Computed values

1. hexagonal V3IrAl2 (P6/mmm), (10-11) face: GGA-PBEsol surface energy per unit area 2.4 J/m^2
2. monoclinic Na2SnGeP2 (Pm), (010) face: r2SCAN+rVV10 surface energy per unit area 0.8 J/m^2
3. triclinic NaLi6Pb8Cl24 (P-1), (01-1) face: r²SCAN (remark: perhaps lowered by a distortion) surface energy per unit area 0.2 J/m^2
4. hexagonal HoCuIn (P-62m), (20-21) face: r²SCAN surface energy per unit area 1.3 J/m^2
5. MgWO4 (P-1), (110) surface: r²SCAN surface energy per unit area 0.4 J/m^2
6. orthorhombic AgBiS2 (Pnma), (001) face: r2SCAN+rVV10 surface energy per unit area 0.4 J/m^2
7. tetragonal La2RuRhGe2 (P-4m2), (001) face: GGA-PBEsol surface energy per unit area 0.5 J/m^2
8. orthorhombic Co4Ge3As (Pmn21), (101) face: r²SCAN surface energy per unit area 1.6 J/m^2
9. tetragonal KLiAgSbS4 (I-4), (103) face: r2SCAN+rVV10 surface energy per unit area 0.4 J/m^2
10. rhombohedral Y2ReIr3 (R-3m), (20-25) face: r²SCAN surface energy per unit area 2.2 J/m^2
11. Ga3GeTe2 (R3m), (0001) surface: r2SCAN+rVV10 surface energy per unit area 0.1 J/m^2
12. trigonal CrRu11AlGe11 (P3), (11-22) face: r²SCAN surface energy per unit area 2.0 J/m^2
13. hexagonal ordered Sc2In0.5Ga0.5 (P-6m2), (10-12) face: r²SCAN surface energy per unit area 1.3 J/m^2
14. tetragonal Ba4AgAsSe2 (P4/mmm), (001) face: r2SCAN+rVV10 surface energy per unit area 0.4 J/m^2
15. CaMgHf2O6 (P42/nmc), (101) surface: r²SCAN surface energy per unit area 1.6 J/m^2
16. RhPt6Ge (Fm-3m), (331) surface: r²SCAN surface energy per unit area 1.6 J/m^2